Computed values

[r2SCAN] 4H-SiC [P63mc], Cr migration by the interstitial mechanism, path: the lowest for long-range travel within one plane, charge +1 (remark: a change of spin could lower the barrier; the supercell may bias an open shell's anisotropy; a doubtful electronic state; not checked against measurements): E_m(ΔV/V_0 = -1.5%, hydrostatic strain) = 3.406 eV, E_m(ΔV/V_0 = +1.5%, hydrostatic strain) = 3.045 eV, diffusion barrier at -2% equibiaxial strain in the (001) plane = 3.136 eV, minimum hopping barrier among orientations at ε = -1% under uniaxial stress σ ∥ [100] = 3.189 eV
[r2SCAN] zircon-type hafnium silicate, Mn diffusing interstitially, path: the lowest for long-range travel along one line, charge +3 (remark: the supercell may bias an open shell's anisotropy; not checked against measurements): E_m(ΔV/V_0 = -1.5%, hydrostatic strain) = 0.730 eV, E_m(ΔV/V_0 = +1.5%, hydrostatic strain) = 0.699 eV, diffusion barrier at -2% equibiaxial strain in the (001) plane = 0.812 eV, diffusion barrier at +2% equibiaxial strain in the (001) plane = 0.618 eV, minimum hopping barrier among orientations at ε = -1% under uniaxial stress σ ∥ [100] = 0.776 eV, minimum hopping barrier among orientations at ε = +1% under uniaxial stress σ ∥ [100] = 0.729 eV
[r2SCAN] wurtzite zinc oxide [P6₃mc], diffusion of Zn-site Cd via Zn vacancies, path: the lowest for long-range travel, charge -2 (remark: a rival form or path lies close; not checked against measurements): E_m(ΔV/V_0 = -1.5%, hydrostatic strain) = 1.089 eV, E_m(ΔV/V_0 = +1.5%, hydrostatic strain) = 1.090 eV, diffusion barrier at -2% equibiaxial strain in the (001) plane = 1.069 eV, diffusion barrier at +2% equibiaxial strain in the (001) plane = 1.083 eV, minimum hopping barrier among orientations at ε = -1% under uniaxial stress σ ∥ [100] = 1.085 eV, minimum hopping barrier among orientations at ε = +1% under uniaxial stress σ ∥ [100] = 1.082 eV